A germanium-on-oxygen substitution in ilmenite cadmium metastannate (1 out of 24) was studied in OFR2 (remark: doubtful: it includes the strain energy of another functional's geometry), where its substitution energy equals 6.03 eV.
Within HISS, the (0001) surface of Rh3Pt (P63/mmc) (8.8 Å film) is found to have a computed band gap of 0.00 eV.
A neutral vanadium antisite on the germanium site (6-fold site) in trigonal V$_{10}$Ge$_7$ (P$\bar{3}$1m) (supercell of 34 atoms, under vanadium-rich conditions) was studied in r2SCAN, where its formation energy equals 0.58 eV.
Within r2SCAN+rVV10, orthorhombic tungsten telluride (Pmn2$_1$) (remark: doubtful: it includes the strain energy of another functional's geometry) is found to have a formation energy of -0.11 eV per atom. When it is measured, the formation enthalpy is -38 kJ/mol (single crystal, 298.15 K, fluorine combustion calorimetry).
Within r2SCAN+D4, a neutral sodium vacancy (14-fold site) in tetragonal CuNa$_5$O$_2$Te (P4/mmm) (36-atom supercell) (remark: doubtful) is found to have a net spin moment of the cell of 0.424 μB and a largest spin moment on one atom of 0.116 μB.
The (100) surface of CaCuAl (Pnma) (14.0 Å film) was studied in GAM, where its density of states within about 0.2 eV of the Fermi level equals 0.471 states/eV per atom.
monoclinic Zr$_5$C$_4$N (C2/m) was studied in PBEsol, where its density of states within about 0.4 eV of the Fermi level equals 0.185 states/eV per atom.
Within LDA, a bromine-on-tellurium substitution (next to 3 Bi) in a sheet of BiSbSeTe$_2$ (12.5% Br doping) is found to have a computed widest gap near the Fermi level of 0.486 eV and a computed gap between filled and empty levels of 0.000 eV.
The (101) surface of Pt3Ga (I4/mcm) (11.2 Å film) was studied in r2SCAN+SOC, where its computed band gap equals 0.00 eV.
tetragonal PbAl$_7$Ir$_4$Ta$_4$ (I4/mmm) (intermediate pair) was studied in PBEsol (remark: doubtful), where its interaction energy of the pair (negative for attraction) equals -0.194 eV.
Within r2SCAN+SOC, tetragonal Cu$_4$Ba$_2$GeSb$_3$ (P$\bar{4}$m2) is found to have a density of states within about 0.4 eV of the Fermi level of 0.337 states/eV per atom.
Within MVS, Hg3Zn2S5 (Cm) is found to have a computed widest gap near the Fermi level of 1.176 eV and a computed gap between filled and empty levels of 1.176 eV.
Within r2SCAN+SOC, Ga substituting for Si in HfRu2Si2 (I4/mmm) (1 in 10) is found to have a density of states within about 0.4 eV of the Fermi level of 0.372 states/eV per atom.
Within r2SCAN, cubic GaPtCoSc (F$\bar{4}$3m) (remark: doubtful: it includes the strain energy of another functional's geometry) is found to have a formation energy of -0.78 eV per atom.
A neutral tantalum vacancy in orthorhombic gallium tantalate (Pnc2) (24-site supercell, all Δμ = 0 relative to the elemental phases) was studied in AM05 (remark: doubtful: it includes the strain energy of another functional's geometry), where its formation energy equals 17.61 eV.
The (110) surface of Ti3RhZn2 (P4mm) (6.6 Å film) was studied in PBEsol, where its computed band gap equals 0.00 eV.